With r2SCAN+rVV10, we obtain for H2 adsorbed on TiN(111), with a full layer of O in the places of the next N, and H on one O in three, carrying the product of Mo(CO)6 → Mo(CO)5* + CO (0.93 nm² cell) (remark: the precursor's own reaction is doubtful) a min. d(H···H) between adsorbate and surface of 2.20 angstrom and a sum of the Bader net atomic charges over the adsorbed molecule of 0.01 e.